Compound & Symmetry & Functional & Bulk elastic modulus [GPa] \\
\hline
AsS3 & I2_13 & r2SCAN+rVV10 & 18 \\